Computed values

Crystal & Space group & System & Method & Remark & Result \\
\hline
bare molybdenum(110) & - & dicarbonyl(methylcyclopentadienyl)(nitrosyl)molybdenum adsorbed on a full inhibitor layer of bis(dimethylamino)dimethylsilane (bound by SiMe2(NMe2)2 → SiC6H17N2* + ½ H2; 2.0 per nm²), 1.54 nm² periodic slab model & r²SCAN+rVV10 & - & shortest O–H distance between the molecule and an inhibitor (O in the molecule, H in the inhibitor) 2.46 Å; height of the precursor Mo atom above the topmost heavy atom of the undisturbed layer 1.9 Å; net Bader charge on the adsorbed molecule -0.29 e \\
low-density amorphous InGaZnO₄ (5.53 g/cm³) & - & O atom (bonded to 1 In, 1 Ga and 2 Zn; 2.95 Å from the defect) at an O vacancy holding two H (charge +2; as one H on metal and a hydroxyl; the missing O was bonded to 4 In; nearest metals In at 2.3 Å, In at 2.3 Å, In at 2.3 Å, In at 2.6 Å and Ga at 3.6 Å) & r²SCAN & such values missed their lab check; a learned potential made the glass & C_Q (e²qQ/h) of ¹⁷O 3.95 MHz; EFG asymmetry parameter η 0.26 \\
CuAu-I GaAlAs₂ & - & Ta_Ga defect, atomically ordered alloy & HSE06 & spin-orbit coupling matters here, and is left out; less sure for a partly filled d or f shell; a charge may not be stable & trap level Et − Ev (+/2+) 0.26 eV; trap depth Ec − Et (+/2+) 1.58 eV \\
Si(111):H (1 H per topmost Si) & - & ordered monolayer of the alkene C12H7F17 (Si-H* + R-CH=CH2 → Si-CH2CH2R*, R = 1H,1H,2H,2H-perfluorodecyl) & optB88-vdW on rev-vdW-DF2 geometries & this kind of calculation missed its lab check & surface coverage that minimizes the energy per molecule (out of 2.23, 2.61 and 3.13) 3.13 molecules/nm² \\
gas-phase reaction GeCl3(OiPr) → GeHCl3 + Me2CO & - & - & ωB97M-V//PBE0-D3(BJ) & not checked against measurements & reaction enthalpy at 298 K 85.2 kJ/mol; ΔrG (298 K, 1 bar) 33 kJ/mol; ΔrG (500 K, 1 bar) -4 kJ/mol; ΔrG (700 K, 1 bar) -41 kJ/mol \\
amorphous oxide of Ga and Zn in the atomic ratio 2:1 & - & O atom (bonded to 3 Ga; 3.11 Å from the defect) at an O vacancy (charge +2; the missing O was bonded to 1 Ga and 2 Zn; nearest metals Ga at 1.9 Å, Zn at 2.9 Å, Ga at 2.9 Å, Zn at 3.0 Å and Zn at 3.1 Å) & HSE06 on r²SCAN geometries & such values missed their lab check; a learned potential made the glass; the sign means little, as η is near 1 & C_Q (e²qQ/h) of ¹⁷O 4.61 MHz \\
MoSi₂ & I4/mmm, no. 139 & Ag_Si defect & PBEsol & not checked against measurements; may not be converged with the cell's size & formation energy relative to the most stable Ag site in the extreme Mo-rich limit, where a native defect has zero formation energy 0.00 eV; formation energy relative to the most stable Ag site in the extreme Si-rich limit, where a native defect has zero formation energy 3.70 eV; relative formation energy of Ag (most stable site = 0) at chemical potentials midway between the two limits 0.00 eV \\
monoclinic (P21/c) ZrO2 with Pb on 6.25% of the cation sites and compensating vacancies on 3.12% of the O sites & - & stress-free, one quasi-random Zr30Pb2O62 cell & r²SCAN+rVV10 & - & mean Born dynamical charge of Pb 3.32 e; mean Born dynamical charge of Zr 5.32 e; mean Born dynamical charge of O -2.68 e \\
reaction AlCl3* → AlCl2* + Cl* on Al/Ni-terminated NiAl(110) precovered with 7.5 Cl per nm² & - & periodic surface cell of 0.94 square nanometres & r²SCAN+rVV10//rev-vdW-DF2 & the same calculation in rev-vdW-DF2 missed its lab check on clean surfaces' barriers; the layer rearranges into a higher form than its reference, and a lower one may exist; an adsorbed state may be short-lived; the barrier may be too high, as the path starts above the reactants' lowest state; the saddle has no imaginary mode on a rigid slab & intrinsic activation energy of the surface step, from the adsorbed reactant 0.84 eV \\
gaseous GeHBr & - & name: bromogermylene & B2GP-PLYP-D3(BJ)//ωB97X-D3(BJ) & not checked against measurements & ionization energy (adiabatic) 9.13 eV; E(neutral) − E(anion) with both at the neutral equilibrium geometry 1.17 eV; EA_adiab 1.35 eV; E(neutral) − E(anion) at the anion's equilibrium geometry 1.47 eV \\
the gas-phase oxidative addition Rh(C2H4)(acac) + H2O → RhH(C2H4)(acac)(OH) & - & acac: acetylacetonate & ωB97X-D3(BJ) & - & activation entropy at 298 K and 1 bar relative to the separated reactants on the singlet surface -155.4 J/(mol K); change in zero-point energy on going from the free reactants to the singlet transition state 1.5 kJ/mol \\
splitting of chemisorbed CH₂CHCHC into adsorbed CHCHCHC and a hydrogen adatom on Si-terminated Mo₃Si(110) & - & - & harmonic transition-state theory on optB88-vdW//rev-vdW-DF2 & the same calculation in rev-vdW-DF2 missed its lab check on barriers & log10 of the forward rate constant in s⁻¹ at 200 °C 5.2; log10 of the forward rate constant in s⁻¹ at 300 °C 6.5; log10 of the forward rate constant in s⁻¹ at 400 °C 7.4; lg(k_rev/s⁻¹) at 300 °C, site-normalised, unit coverages 8.3 \\
amorphous SiN:H network in which H makes up 20% of the atoms (Si₄₄N₆₂H₂₆ cell) & - & reaction Si-H + HBr → Si-Br + H2 of one molecule with one Si-H bond, one typical site, r(Si–H) = 1.48 Å, CN of attacked Si = 2 H + 2 N, CN of leaving H = 1 Si & PBE0-D3(BJ) on r²SCAN+rVV10 geometries & not checked against measurements; the glass is a bond-switching model & relative energy ΔE of the reactant complex (free gas + empty glass = 0) 1.43 eV \\
MoCl5 adsorbed on bare RuO2(110) & - & coverage 0.85 per nm², reacted: split into MoCl3 (on O and Ru) and 2 × Cl (on Ru), 2 Mo-Cl bonds opened & rev-vdW-DF2 & the same calculation in r2SCAN+rVV10 missed its lab check; other products may be lower & reactive adsorption energy relative to the gas-phase molecule (negative = exothermic) -4.10 eV \\
amorphous oxide with a metal composition of In:Ga:Zn = 2:2:1 & - & Ga atom (bonded to 4 O; 3.08 Å from the defect) at interstitial H (charge -1; as a hydroxyl; nearest metals Ga at 2.6 Å, In at 2.6 Å, Ga at 2.6 Å, In at 2.7 Å and Ga at 3.1 Å) & HSE06 on r²SCAN geometries & such values missed their lab check; a learned potential made the glass; it may ionize in a larger cell; metals trap two of the electrons, and in HSE06 such forms are almost never as stable as charge +1 & C_Q(⁷¹Ga) -8.3 MHz \\
two-atom system of uncharged Ag and Sb in free space & - & lowest electronic state found, relative to the separated-atom limit & scalar-relativistic PBE0 & not checked against measurements & pair potential V(r) at r = 1.4 Å 46.61 eV; pair potential V(r) at r = 1.5 Å 29.62 eV; pair potential V(r) at r = 1.6 Å 18.62 eV; pair potential V(r) at r = 1.8 Å 6.726 eV; pair potential V(r) at r = 2 Å 1.589 eV; pair potential V(r) at r = 2.2 Å -0.580 eV \\
amorphous oxide of In and Ga in the atomic ratio 1:5 & - & In atom (bonded to 6 O; 3.96 Å from the defect) at an O vacancy (charge +2; the missing O was bonded to 2 In and 2 Ga; nearest metals Ga at 2.0 Å, In at 2.4 Å, In at 3.0 Å, Ga at 3.1 Å and In at 3.3 Å) & HSE06 on r²SCAN geometries & such values missed their lab check, which had only other elements; a learned potential made the glass; includes a lasting rearrangement of the glass & C_Q (e²qQ/h) of ¹¹⁵In 176 MHz \\
Ga₂O₃ & C2/m, no. 12 & β-Ga2O3 structure, b < c < a, β = 104°, uniaxial tensile stress along [100] & r²SCAN & - & minimum acoustic wave modulus ρv_min² (10% strain in tension) 5.6 GPa \\
bare W(110) vs. amorphous Si₃N₄, NH₂ and NH densities 4.3 and 4.3 nm⁻² & - & initial uptake of MoCl5 after the inhibitor tris(dimethylamino)(methyl)silane (100 Pa; a layer with a one-molecule gap in each cell wherever it stays), p_precursor = 10 Pa & transition-state theory on rev-vdW-DF2//r²SCAN+rVV10 (no better than guessing on published processes) & this method missed its lab check on sticking probabilities; first steps on ideal surfaces, not a film's selectivity; one patch of a glass that a learned potential made; the limits are for a further step that takes 1 s or no time; the slab has a lower form; this approach missed its lab check on selectivity; uptake on Si3N4 may be too high; uptake on W(110) may be too high & lower bound on log10 of the ratio of uptake rates, W(110) to Si₃N₄, at 550 °C 0.4; orders of magnitude by which uptake on W(110) is faster than on Si₃N₄ at 550 °C, upper limit 1.4 \\
hydroxylated α-cristobalite SiO₂(101) (4.9 OH/nm², single silanols) & - & etch step (*O)3SiCl + H2O(g) → (*O)3Si(OH) + HCl(g) (H2O replacing Cl), lateral cell size: 1.63 nm² & r²SCAN+rVV10 & - & E_HOMO of the reacted slab (E_vac = 0, any gas product removed) -8.33 eV; lowest unoccupied energy level of the slab relative to vacuum after the reaction step and removal of any gaseous product -1.61 eV; change in perpendicular dipole moment per cell from the starting surface to the end of the step (positive towards the vacuum, any evolved gas removed) 0.02 e Å \\
amorphous In-Zn oxide (In:Zn = 1:5) & - & Zn atom (bonded to 4 O at 1.92 to 2.07 Å), defect-free, quenched sample 2 & r²SCAN with semicore states & such values missed their lab check; a learned potential made the glass & ⁶⁷Zn quadrupole coupling constant (C_Q) 31.5 MHz \\
amorphous-phase Si₄O₅N₂ & - & one Cl2 molecule, bottleneck in one glass model, ring made of 6 Si, 3 N and 3 O atoms, centred 1.85 Å from the nearest unperturbed host atom, closest guest–host contact Cl–Si at 2.66 Å & transition-state theory on r²SCAN+rVV10 & not checked against measurements; a learned potential made the glass; for the intact gas, which may also react with the glass; uncertain by an order of magnitude or more; a real film may be far more permeable & log10 of that cell's dilute-gas permeability in mol/(m s Pa) at 25 °C -62.2; log10 of that cell's dilute-gas permeability in mol/(m s Pa) at 200 °C -45.3; log10 of that cell's dilute-gas permeability in mol/(m s Pa) at 400 °C -36.7; log10 of that cell's dilute-gas permeability in mol/(m s Pa) at 900 °C -27.9 \\
surface reaction CH₂C(C)C(CH₂)CH₂(ads) + O(ads) → CH₂C(C)C(CH)CH₂(ads) + OH(ads) on Ru(101̄5) & - & - & harmonic transition-state theory on r²SCAN+rVV10//rev-vdW-DF2 & the same calculation in rev-vdW-DF2 missed its lab check on barriers & log10 of the forward rate coefficient in s⁻¹ per surface site at 200 °C, for unit coverages of the reactants -4.5; log10 of the forward rate coefficient in s⁻¹ per surface site at 300 °C, for unit coverages of the reactants -1.5; log10 of the forward rate coefficient in s⁻¹ per surface site at 400 °C, for unit coverages of the reactants 0.7; lg(k_rev/s⁻¹) at 300 °C, site-normalised, unit coverages -0.6 \\
Ni & Fm-3m & vanadium (V, which isn't a vacancy) on Ni's site & RPBE & - & on-site magnetic moment of the solute -0.6 Bohr magnetons; defect-induced change in total magnetic moment -4.1 Bohr magnetons \\